Simulation summary

## Cl-passivated 2×1 Ge(100) surface with each dimer atom capped by a single Cl, recoil ejection of Cl from the surface, PKA: outermost Cl, Cl-Ge bonds to the surface: 1, polar angle 25° from the outward normal, random unblocked azimuth, 1.28 nm² cell, 0 K
r2SCAN results
r(Cl–Ge) of the bond to the substrate prior to the kick: 2.16 Å
initial Bader charge of the Cl recoil atom: -0.49 e